With HSE06, we obtain for C on O's site in HfO2 in Pca21 (on the O site with 4 Hf neighbours at a mean 2.18 Å, net spin 1 μB at charge -1 and 0 μB at charge -2) (remark: such values missed their lab check) an energy released on relaxing charge state -1 from the equilibrium geometry of charge state -2 to its own of 1.05 eV, a Huang–Rhys factor for lattice relaxation after the charge-state change -2 → -1, evaluated in charge state -1 of 32, an energy of the effective phonon mode at charge -1, 1D configuration coordinate for the -1/-2 transition of 26 meV, an energy released on relaxing charge state -2 from the equilibrium geometry of charge state -1 to its own of 1.08 eV, a Huang–Rhys factor for lattice relaxation after the charge-state change -1 → -2, evaluated in charge state -2 of 32 and an energy of the effective phonon mode at charge -2, 1D configuration coordinate for the -1/-2 transition of 27 meV. Calculations on the gas-phase dissociative ionization e⁻ + Cu(nacnac)(N2) → Cu(nacnac)⁺ + N2 + 2 e⁻ (nacnac: N,N'-dimethyl-2,4-pentanediiminato) with B2GP-PLYP-D3(BJ)//ωB97X-D3(BJ) (remark: not checked against measurements; spin-contaminated) yield a 0 K thermochemical limit for the reaction of 7.50 eV. Calculations on an added Co atom in NiSi2 in Fm-3m (having taken the site of one Ni, which it pushed off) with r2SCAN (remark: the real crystal may never be dilute in its defects) yield a distance from the Co defect atom to the nearest Ni site of the perfect lattice of 0.02 Å. With PBEsol, we obtain for wurtzite ZnO with La on 8.33% of the cation sites and compensating vacancies on 4.17% of the cation sites (stress-free, one quasi-random Zn42La4O48 cell, lowest unconstrained path found for polarization reversal in 48 formula units) (remark: not checked against measurements) a switching barrier Eb of 54.1 meV per formula unit. Calculations on an In–Zn defect pair (In_{Ga}–Zn_{Ga}) in alpha-GaN (charge -1, atom: In with 4 N at 2.08 to 2.12 Å, part of the defect) with r2SCAN ΔSCF (remark: such values missed their lab check, which had only other elements) yield an In 3d binding energy minus that of indium substituting for gallium in charge state 0 of -0.48 eV, an initial-state contribution to the In 3d core-level shift relative to substitutional In on the Ga site in charge state 0 of -0.47 eV and an In 3d XPS shift due to final-state effects (referenced to indium substituting for gallium in the 0 charge state) of -0.01 eV. Calculations on a C atom (bonded to 3 H and N; one of 6 alike) of intact adsorbed SiH(NMe2)3 on OH-terminated m-ZrO2(-111) (4.5 bridging OH nm⁻²) (adsorbed at a surface density of 0.75 × 10¹⁴ per cm²) with r2SCAN+rVV10 (remark: a bond of the surface opens) yield a d_min(C–H) of 1.09 Å, a maximum bond distance r_max(C–H) of 1.10 Å, a C-N bond distance of 1.49 Å and a z coordinate relative to the highest non-hydrogen atom of the slab without adsorbate of 2.0 Å. With LAK on r2SCAN geometries, we obtain for an O atom (bonded to 2 Ga and 2 Zn; 3.65 Å from the defect) at an O vacancy holding one H (charge +1; as H on metal; the missing O was bonded to 1 In, 1 Ga and 1 Zn; nearest metals Ga at 1.8 Å, Zn at 2.3 Å, In at 2.6 Å, Ga at 3.2 Å and Zn at 3.3 Å) in amorphous In-Ga-Zn-O (In:Ga:Zn = 1:2:1) (remark: such values missed their lab check; a learned potential made the glass) a C_Q(¹⁷O) of -1.99 MHz. With LAK on r2SCAN geometries, we obtain for an In atom (bonded to 7 O at 2.08 to 2.38 Å) in non-crystalline In-Ga oxide of metal composition In:Ga = 1:1 (non-defective cell, melt-quench realization 8) (remark: such values missed their lab check, which had only other elements; a learned potential made the glass) a nuclear quadrupole interaction constant C_Q(¹¹⁵In) of -158 MHz. With optB88-vdW//rev-vdW-DF2, we obtain for the reaction HfI4(g) + 4 SiH3Cl(g) → HfSi2(s) + 2 SiCl2(g) + 6 H2(g) + 4 I(g) (remark: this method missed its lab check, putting depositions too far uphill) a reaction energy from total electronic energies of 10.38 eV, a reaction free energy ΔG(T = 200 °C, pi = 1 bar for each gas) of 6.54 eV, a reaction free energy ΔG(T = 300 °C, pi = 1 bar for each gas) of 5.79 eV and a reaction free energy ΔG(T = 400 °C, pi = 1 bar for each gas) of 5.04 eV. Calculations on interstitial Br diffusion in orthorhombic IrSi in Pnma (parallel to [010], the direction of highest diffusivity, in 1 bar HBr + 1 bar H2, treated as a dilute solid solution with no compound phases, at equilibrium Br replaces one Si and pushes it off its site) with r2SCAN + harmonic transition-state theory (remark: not checked against measurements; the lowest interstitial has a host atom off its site, which may take a high barrier to reach; the small cell strains the interstitial, raising its energy; the small cell strains the saddle, raising its energy) yield a common logarithm of the permeability coefficient in atoms per metre per second at 100 °C of -90.1, a common logarithm of the permeability coefficient in atoms per metre per second at 400 °C of -42.4 and a common logarithm of the permeability coefficient in atoms per metre per second at 800 °C of -20.2. With r2SCAN ΔSCF on r2SCAN+rVV10 geometries, we obtain for a Hf atom (in C4H12HfN2; bonded to 2 N, and to 3 O of the surface) of the adsorbed product of the step O-H* + O-Hf(NMe2)3* → (O)2Hf(NMe2)2* + HNMe2 (earlier: Hf(NMe2)4 binds at O-H and loses NMe2 as HNMe2) on amorphous Ta2O5 with 4.7 OH per nm² (coverage 0.79 per nm²) (remark: its lab check passed, but had no case like this; one small patch, and a learned potential made the glass; the surface is metastable, as it has a lower form; its calibration, in a metal, may not carry over; the product may have lower forms; less sure for a transition metal in a compound) an EB(Hf 4f7/2) (adsorbate-free surface E_vac = 0, calibrated to one experimental line) of 20.50 eV. Calculations on RuCl4* → RuCl3* + Cl* on the Al-terminated RuAl(100) surface with 2.8 CH3CH(CH2)CH3/nm² preadsorbed (supercell area of 1.07 nm²) with RPBE//rev-vdW-DF2 yield a transition-state energy referenced to the vapor-phase reactant of -2.86 eV and a difference in gas-referenced transition-state energy between the covered and clean surfaces (covered − clean) of 2.17 eV. Calculations on the etch step CH3Cl(g) → CH3 (on 1 Ge) + Cl (on 1 Si) (CH3Cl breaking its C-Cl bond) on adsorbate-free Si0.5Ge0.5(100)-p(2×2) (buckled dimers) (cell area 1.22 nm²) with r2SCAN+rVV10 (remark: one random arrangement of the alloy) yield a scissile Cl–C bond length in the transition structure of 2.12 Å and a lower bound on the imaginary frequency of the transition state of 388 cm-1. With RPBE-D3//r2SCAN+rVV10, we obtain for atomic N adsorbed on fluorinated α-Al2O3(0001), with 5.1 terminal F and 5.1 bridging F per nm² (adsorbate surface density 0.73 × 10¹⁸ m⁻²) (remark: not checked against measurements; a bond of the surface opens) an electronic adsorption energy ΔE_ads, exothermic negative of -0.38 eV and an adsorption energy with respect to 1/2 N2(g) of 4.68 eV. Calculations on a Hf–vacancy defect pair (Hf_{Y}–V_{Y}) in cubic Y2O3 (charge -1, spin 1/2, on the Y site with 6 O at a mean 2.28 Å and the Y site with 6 O at a mean 2.28 Å, about C1 symmetry, nucleus: O with 4 Y at 2.26 to 2.33 Å, 2.79 Å from the atom with the most spin) with r2SCAN on HSE06 geometries (remark: this charge is never the stable one; in a test radical the isotropic part was over 25% off the all-electron value) yield a Fermi contact hyperfine coupling a_iso of ¹⁷O of -9.64 MHz and a uniaxial hyperfine constant b of the oxygen-17 nucleus (A∥ = a + 2b) of -9.99 MHz. Calculations on a Si–vacancy defect pair (Si_{B}–V_{B}) in cubic BN (Cs-symmetric defect, net charge -2) with HSE06 at r2SCAN's lattice yield a minimum Si-N bond distance at the defect site of 1.602 Å. With HSE06, we obtain for Mg on the Sc site (Mg_{Sc}) in C-type Sc2O3 (6-coordinate Sc site, mean Sc–O bond length 2.12 Å, spin-only moments 1 μB (charge 0) and 0 μB (charge -1), charge 0 in a higher-lying local minimum) (remark: the same atoms are lower as another defect; such energies were too low in their lab check) a vertical transition energy for radiative electron capture, initial charge state 0 of 3.67 eV and a vertical hole photoionization energy of the defect in charge state 0 of 2.04 eV. Calculations on Pca2₁ ZrO2 with 12.5% Sc on cation sites, compensated by vacancies on 3.12% of O sites ((001)-oriented film, ε = 0% (biaxial), one Zr28Sc4O62 special quasirandom structure, monodomain, x1 along the long cell axis, x3 along P referenced to fluorite) with r2SCAN+rVV10 (remark: not checked against measurements) yield an elastic tensor component C44 of 63 GPa, an elastic tensor component C55 of 58 GPa and an elastic tensor component C66 of 85 GPa. With LAK on r2SCAN geometries, we obtain for a Zn atom (bonded to 4 O at 1.92 to 2.00 Å) (the higher in coupling of 2 such) in non-crystalline In-Zn oxide of metal composition In:Zn = 1:3 (non-defective cell, melt-quench realization 7) (remark: such values missed their lab check; a learned potential made the glass) a ⁶⁷Zn C_Q of 17.2 MHz. With LC-ωPBE-D3(BJ)/SMD//B3LYP-D4 with no outer waters and a literature proton hydration energy, we obtain for the aqueous acid–base equilibrium [Pb(SO4)(H2O)3] ⇌ [Pb(SO4)(OH)(H2O)]⁻ + H⁺ + H2O (ligand, in any protonation state: sulfate) (remark: the same calculation in ωB97M-V/SMD missed its lab check; the method's mean absolute error on like measurements is 4.1 log units) a dissociation constant (pKa, 25 °C) of 9.4. Calculations on vapor-phase SiCl2 insertion into a bond of W(CH3)6 producing W(SiCl2CH3)(CH3)5 with transition-state theory with Eckart tunneling on ωB97M-V//ωB97X-D3(BJ) (ωB97X-V for some structures) (remark: this method missed its lab check on rates; overstated, as the saddle lies below the reactants; may be far slower at low pressure) yield a log10 of the high-pressure-limit rate constant (cm³ molecule⁻¹ s⁻¹) at 100 °C of -14.7, a log10 of the high-pressure-limit rate constant (cm³ molecule⁻¹ s⁻¹) at 200 °C of -14.8, a log10 of the high-pressure-limit rate constant (cm³ molecule⁻¹ s⁻¹) at 300 °C of -14.9 and a log10 of the high-pressure-limit rate constant (cm³ molecule⁻¹ s⁻¹) at 400 °C of -14.9. With HSE06, we obtain for C replacing O, with added H, close to the interface of the a-SiO2/a-InGaZnO4 heterostructure, model no. 2 (within non-crystalline InGaZnO4, 3.4 Å from interface no. 2) (remark: one site in one model; includes a wider rearrangement of the stack; an unsure charge correction; its depth differs with its charge; the passivant doesn't stay bonded at the defect; not checked against measurements) a hydrogen binding energy (positive when bound, relative to the free atom) for EF at the top of the valence band of amorphous InGaZnO4 of 5.30 eV and a binding energy Eb referenced to an isolated H atom, positive for a bound state, for the Fermi level at the middle of the amorphous InGaZnO4 band gap of 3.99 eV. With r2SCAN, we obtain for Bi diffusion via vacancies in cubic ZrC in Fm-3m (replacing carbon, with a carbon-site vacancy as its partner) a m_Bi, lowest-energy state of 0 μB, a defect relaxation volume in the ground state of 25.4 Å^3, a shortest Bi-Zr distance in the lowest-energy state of 2.61 Å and a shortest Bi-C distance in the lowest-energy state of 3.33 Å. With DD-RSH-CAM, we obtain for Mg on the Ge site (Mg_{Ge}) in hexagonal GeO2 (remark: the host's gap may be too wide) a (0/−) defect level above the top of the valence band of 4.04 eV and a (0/−) defect level below the bottom of the conduction band of 4.34 eV.